## Cd4SSeTe2 (space group Pm), -2.4% biaxial strain in the (001) plane
optB88-vdW results
strain energy per atom: 6.579 meV per atom
mean in-plane stress σ∥ (positive = tensile): -1.368 GPa

## lithium metaplumbate (space group No. 36)
MACE-MPA-0 (machine-learned potential) results
average volume per atom: 13.0 A^3/atom